{"formula": "Ra(H2PO2)2", "sg": "Ccce", "xc": "HSE06 hybrid DFT", "calculated VBM–CBM gap [eV]": 6.2}
{"formula": "RuZnLaRaO6", "sg": "Cm", "xc": "HSE06 hybrid DFT", "calculated VBM–CBM gap [eV]": 2.6}